formula & system & theory & d$_{min}$(As–Si) [Å] \\
\hline
gaseous As(SiH3)2⁺ & singlet, rearranged, cation of: bis(silyl)arsenic & ωB97X-D3(BJ) & 2.227 \\